HISS predicts that CuIn₃Rh₂ (Cmmm) (remark: without LO-TO splitting) has a highest zone-center phonon of 198 cm-1.
mTASK predicts that AsBa₅P₇ (Cm) (remark: doubtful) has an electron effective mass of 0.66 m_e.
optB88-vdW predicts that Al₅AsNP₃ (R3m) (remark: doubtful: it includes the strain energy of another functional's geometry) has a formation energy of -0.68 eV/atom.
DFT (r2SCAN) gives 9R-barium ruthenate (uniaxial strain ∥ [0001]: +0.8%) a lattice constant a of 5.739 Å, a lattice constant c of 21.73 Å, a density of 6.906 g/cm³, a mean distance to the nearest neighbour of 2.167 Å, a shortest distance from Ru to its first shell of neighbours of 1.981 Å and a longest distance from Ru to its first shell of neighbours of 2.004 Å. Measurements on unstrained BaRuO3 (9R, R-3m) find a = 5.747, c = 21.602 Å.
MACE-MPA-0 (machine-learned potential) predicts that Ir₂LaNbTa (F222) has a volume of 21.5 Å³/atom.
PET-MAD-S 1.6 (machine-learned potential) gives CNTaV (P3̄m1) a lowest optical phonon at the zone centre (negative if imaginary) of 93.26 cm⁻¹.
PET-OMat-S+D3(BJ) (machine-learned potential) predicts that AgAlSnTe4 (I-4) has a shear modulus (Hill average) of 13.36 GPa, a Young's modulus (Hill average) of 34.78 GPa, an elastic constant C11 of 40.48 GPa, an elastic constant C12 of 19.71 GPa, an elastic constant C13 of 26.19 GPa and an elastic constant C33 of 37.52 GPa.
DFT (PBEsol) gives Ge₂Si₂WZr (C2/m) a volume of 15.6 Å³/atom.